[r2SCAN+rVV10] SOCl2/monoclinic ZrO2(-111) adsorption system, bare surface, intact molecule, surface coverage 0.75 nm^-2 (remark: at best metastable, as a reacted form is lower in r2SCAN+rVV10): shortest bond from adsorbate Cl to surface Zr = 2.68 Å, shortest bond from adsorbate O to surface Zr = 2.25 Å, shortest bond from adsorbate S to surface O = 1.69 Å, largest change in S-Cl bond length on adsorption = 0.309 Å, largest change in S-O bond length on adsorption = 0.062 Å
[a collision-limit estimate on PBE0-D3(BJ)] the gas-phase reaction TiCp2Cl2 → TiCp2Cl + Cl (remark: not checked against measurements): log10 of an upper bound on the high-pressure rate constant in s⁻¹ (200 °C) = -15.4, log10 of an upper bound on the high-pressure rate constant in s⁻¹ (300 °C) = -9.7, log10 of an upper bound on the high-pressure rate constant in s⁻¹ (400 °C) = -5.7
[r2SCAN with spin–orbit coupling] RhMgLa (Pnma), relaxed using the r2SCAN functional, b the shortest axis and c the longest: ballistic conductance per area (across the (001) plane) = 0.181 ×10¹⁵ S/m², ballistic conductance per area (across the (100) plane) = 0.247 ×10¹⁵ S/m², ballistic conductance per area (across the (010) plane) = 0.332 ×10¹⁵ S/m², ballistic conductance per area (across the (110) plane) = 0.315 ×10¹⁵ S/m², ballistic conductance per area (across the (101) plane) = 0.243 ×10¹⁵ S/m², ballistic conductance per area (across the (011) plane) = 0.329 ×10¹⁵ S/m²
[r2SCAN+rVV10] bare Ru(0001), reaction Hf(NMe2)4 → C8H23HfN4* + H* (by C-H scission; Hf(NMe2)4 = tetrakis(dimethylamido)hafnium) at a full inhibitor layer of acetic acid (bound by AcOH → C2H3O2* + ½ H2; 7.6 per nm²), 1.57 nm² cell (remark: not checked against measurements; a higher saddle may lie on the way; the inhibitors move aside, over an unknown barrier): transition-state energy (relative to the separated reactants) = 2.15 eV, activation barrier (from the adsorbed state) = 2.73 eV, shift of the transition-state energy by the inhibitor (inhibited less uninhibited surface, each at its best site) = 5.72 eV
[LAK on r2SCAN geometries] amorphous oxide with a metal composition of In:Ga:Zn = 3:1:1, O atom (bonded to 1 In, 1 Ga and 1 Zn; 3.39 Å from the defect) at an O vacancy (charge +2; the missing O was bonded to 1 In and 3 Zn; nearest metals Zn at 2.2 Å, Zn at 2.6 Å, In at 2.7 Å, Zn at 2.7 Å and Zn at 3.3 Å) (remark: such values missed their lab check; a learned potential made the glass): quadrupole coupling C_Q of ¹⁷O = 4.60 MHz
[LAK on r2SCAN geometries] amorphous InGaZnO4 (cooled at 270 K/ps), In atom (neighbours O at 2.06, 2.15, 2.20, 2.37 and 2.37 Å; nearest metal Ga at 3.30 Å; 4.27 Å from the defect) at an O vacancy (charge +1; the missing O was bonded to 1 In and 2 Zn; nearest metals Zn at 1.9 Å, Zn at 2.0 Å, In at 2.7 Å, Ga at 3.6 Å and Zn at 3.6 Å) (remark: a learned potential made the glass; this form is never the stable one in HSE06): net s spin on the atom (in its PAW sphere) = 0.002 electrons, net p spin on the atom (in its PAW sphere) = 0.000 electrons, net d spin on the atom (in its PAW sphere) = 0.000 electrons
[PBE0-D3(BJ)] gaseous AlEt3(PH3): dipole moment = 2.98 D, HOMO energy = -6.51 eV, calculated HOMO-LUMO gap = 5.94 eV, zero-point energy = 576.7 kJ/mol, standard entropy at 298 K = 510 J/(mol K), harmonic wavenumber of the strongest infrared band = 3013 cm-1
[PBEsol] polar orthorhombic (Pca21) ZrO2 with Mg on 3.12% of the cation sites and compensating vacancies on 1.56% of the O sites, (001) film at +3% biaxial strain, one quasi-random Zr31MgO63 cell, uniform polarization reversal with oxygen crossing the cation planes, through Pbcm (remark: the same calculation in r2SCAN+rVV10 missed its lab check; real films switch at far lower fields): intrinsic coercive field from the path's steepest slope (forward) = 13.9 MV/cm, intrinsic coercive field from the path's steepest slope (backward) = 13.9 MV/cm
[scalar-relativistic ωB97M-V] isolated neutral As–Re atom pair, zero of energy at infinitely separated atoms, lowest electronic state obtained (remark: not checked against measurements; lacks spin-orbit coupling, which matters here): interaction energy (1.6 Å apart) = 9.710 eV, interaction energy (1.8 Å apart) = 1.240 eV, interaction energy (2 Å apart) = -1.611 eV, interaction energy (2.2 Å apart) = -2.101 eV
[B2GP-PLYP-D3(BJ)//ωB97X-D3(BJ)] gaseous SnMe3(CH2tBu), name: trimethyl(neopentyl)tin (remark: not checked against measurements): vertical ionization energy = 8.98 eV, adiabatic ionization energy = 8.07 eV
[RPBE] SrCu2Ga (R-3m) (remark: not checked against measurements): ballistic conductance per area (across the (0001) plane) = 0.289 ×10¹⁵ S/m², ballistic conductance per area (across the (10-10) plane) = 0.744 ×10¹⁵ S/m², ballistic conductance per area (across the (11-20) plane) = 0.727 ×10¹⁵ S/m², ballistic conductance per area (across the (10-11) plane) = 0.731 ×10¹⁵ S/m², ballistic conductance per area (mean over all planes) = 0.625 ×10¹⁵ S/m²
[r2SCAN] the (31-43) twin boundary in hcp Ti (remark: not checked against measurements; r2SCAN puts another bulk phase lower; may depend on the cell's size; the boundary is a wide layer): work of separation to the crystal's plain, relaxed faces = 3.48 J/m²
[transition-state theory on r2SCAN+rVV10] a-HfO2 with a surface OH coverage of 6.7 per nm², reaction C6H5S* + H2O → PhSH + OH* at a full inhibitor layer of benzenethiol (bound by PhSH + OH* → C6H5S* + H2O; 4.2 per nm²), lateral cell area 1.19 nm², under 10 Pa of gas (remark: this method missed its lab check on layers' densities and losses; one patch of a glass that a learned potential made; with estimated vibrations): Arrhenius activation energy of desorption of the gaseous product (250 °C) = 0.68 eV, log10 of the prefactor of desorption of the gaseous product in s⁻¹ (250 °C) = 16.9, log10 of the rate constant of desorption of the gaseous product in s⁻¹ (250 °C) = 10.4
[HSE06 + Boltzmann transport with a constant mean free path] Al9Sr5 (R-3m), after r2SCAN structural relaxation (remark: the same calculation in r2SCAN missed its lab check; so anisotropic that a polycrystal's value can lie far from the mean): apparent carrier density from the size of the mean Hall coefficient at 295 K = 1.01 ×10²² cm⁻³, Hall mobility at 295 K per nm of mean free path = 2.31 cm²/(V s)
[r2SCAN+rVV10 with PBEsol's Born charges and ε∞] Ruddlesden-Popper-type Sr2TiO4, (001) film clamped to the lattice of SrRuO3, space group I4/mmm, the ideal Ruddlesden-Popper cell's axes a ≤ b, single domain at 0 K and fixed strain (remark: this method missed its lab check): permittivity between fields of ±1 MV/cm (normal to the film) = 18.0, polarization induced by 1 MV/cm (normal to the film) = 1.51 μC/cm², energy density stored at 1 MV/cm (normal to the film) = 0.75 J/cm³
[LDA] Ti-substituted Pca2₁ HfO2, 6.25% of cation sites, (111) film, +2% biaxial strain, Hf30Ti2O64 SQS cell, homogeneous polarization switching with polar and spacer layers interchanged (remark: the same calculation in r2SCAN+rVV10 missed its lab check; real films switch at far lower fields): intrinsic coercive field from the path's steepest slope (forward) = 14.9 MV/cm, intrinsic coercive field from the path's steepest slope (backward) = 14.9 MV/cm